| Crystal | System | Functional | Remark | ΔEB(Ga 1s, initial state) with respect to the pristine-film Ga average [eV] | Change in the atom's initial-state Ga 1s binding energy on introducing the defect [eV] |
|---|---|---|---|---|---|
| amorphous InGaZnO4 (a-InGaZnO4) | Ga atom (neighbours O at 1.85, 1.87, 1.89 and 1.95 Å; nearest metal Zn at 3.12 Å; 3.78 Å from the defect) at an O vacancy (charge +2; the missing O was bonded to 3 In and 1 Ga; nearest metals In at 2.2 Å, Ga at 2.2 Å, In at 2.4 Å, In at 2.9 Å and Zn at 3.5 Å) | r2SCAN | not checked against measurements; a learned potential made the glass; without the cell's charged background, about 0.2 eV higher per unit of positive charge; with the core hole its sign may differ | 0.90 | 0.43 |
| amorphous Ga-Zn-O with Ga:Zn = 1:2 | Ga atom (bonded to 4 O; 2.43 Å from the defect) at interstitial H (charge +1; as a hydroxyl; nearest metals Zn at 2.3 Å, Ga at 2.4 Å, Ga at 2.8 Å, Zn at 3.0 Å and Zn at 3.1 Å) | r2SCAN | not checked against measurements; a learned potential made the glass; includes a lasting rearrangement of the glass; without the cell's charged background, about 0.2 eV higher per unit of positive charge; with the core hole its sign may differ | -0.30 | 0.33 |
| amorphous Ga2O3 | Ga atom (bonded to 5 O; 2.05 Å from the defect) at an O vacancy (charge 0; the missing O was bonded to 3 Ga; nearest metals Ga at 1.5 Å, Ga at 1.7 Å, Ga at 2.0 Å, Ga at 2.8 Å and Ga at 3.1 Å) | r2SCAN | not checked against measurements; a learned potential made the glass; with the core hole its sign may differ | 0.31 | 0.40 |
| amorphous indium gallium zinc oxide with an atomic ratio of In:Ga:Zn = 1:3:2 | Ga atom (with a share of the trapped electrons; neighbours O at 1.84, 1.85 and 1.92 Å; nearest metal Ga at 2.51 Å; 1.55 Å from the defect) at an O vacancy (charge 0; the missing O was bonded to 1 In and 3 Ga; nearest metals Ga at 1.4 Å, Ga at 1.5 Å, Ga at 2.4 Å, In at 2.4 Å and Ga at 3.2 Å) | r2SCAN | not checked against measurements; a learned potential made the glass; with the core hole its sign may differ | 0.05 | 0.10 |
| amorphous indium gallium zinc oxide with an atomic ratio of In:Ga:Zn = 1:2:1 | Ga atom (bonded to 4 O; 3.52 Å from the defect) at an O vacancy holding one H (charge +1; as H on metal; the missing O was bonded to 1 In, 1 Ga and 1 Zn; nearest metals Ga at 1.7 Å, Zn at 1.9 Å, In at 2.9 Å, Zn at 3.5 Å and Ga at 3.5 Å) | r2SCAN | not checked against measurements; a learned potential made the glass; includes a lasting rearrangement of the glass; without the cell's charged background, about 0.2 eV higher per unit of positive charge; with the core hole its sign may differ | -0.13 | -0.23 |
| amorphous indium gallium zinc oxide with an atomic ratio of In:Ga:Zn = 1:4:1 | Ga atom (bonded to 4 O; 3.07 Å from the defect) at an O vacancy (charge +2; the missing O was bonded to 1 In and 2 Ga; nearest metals Ga at 2.6 Å, In at 2.7 Å, Ga at 3.1 Å, Ga at 3.3 Å and Zn at 3.4 Å) | r2SCAN | not checked against measurements; a learned potential made the glass; includes a lasting rearrangement of the glass; without the cell's charged background, about 0.2 eV higher per unit of positive charge; with the core hole its sign may differ | -0.04 | -0.04 |
| amorphous In-Ga oxide (In:Ga = 1:5) | Ga atom (bonded to 4 O; to 5 O without the defect; 3.42 Å from the defect) at an O vacancy holding one H (charge +1; as H on metal; the missing O was bonded to 1 In and 3 Ga; nearest metals Ga at 2.0 Å, In at 2.3 Å, Ga at 2.4 Å, Ga at 2.9 Å and In at 3.6 Å) | r2SCAN | not checked against measurements; a learned potential made the glass; without the cell's charged background, about 0.2 eV higher per unit of positive charge; with the core hole its sign may differ | 0.05 | -0.07 |